Calculated properties

| formula | symmetry | functional | calculated density [g/cm3] | formation energy ΔEcp relative to the most competing phases [meV atom⁻¹] | E_coh [eV per atom] |
|---|---|---|---|---|---|
| orthorhombic Sr3Hf2O7 | Pbcn, orthorhombic | r2SCAN+rVV10 | 7.01 | 10 | 6.85 |